1. an O vacancy with added 2 H near the interface of amorphous Al2O3 on amorphous InGaZn4O7, 6.4 Å into the amorphous InGaZn4O7 from interface 1: HISS (remark: one site in one model; a metastable level in HSE06; the passivant doesn't stay bonded at the defect; a nearby site is lower; a lower state of another sort isn't counted; includes a wider rearrangement of the stack; the same calculation in HSE06 missed its lab check) (+3/+2) charge transition level above the a-InGaZn4O7 VBM 1.70 eV
2. interstitial H near the interface of amorphous HfO2 on amorphous InGaZn4O7, 4.7 Å into the amorphous HfO2 from interface 1, bonded to 1 O at charge +1, bonded to 3 Hf at charge -1: HSE06 (remark: one site in one model; one charge is only metastable; this method missed its lab check) (+1/0) charge transition level above the a-InGaZn4O7 VBM 6.72 eV, (+1/0) charge transition level below the CBM of amorphous InGaZn4O7 -4.25 eV, (+1/0) charge transition level above the a-HfO2 VBM 6.56 eV, (+1/0) charge transition level below the CBM of amorphous HfO2 -1.01 eV, (+1/-1) charge transition level above the a-InGaZn4O7 VBM 3.98 eV, (+1/-1) charge transition level below the CBM of amorphous InGaZn4O7 -1.51 eV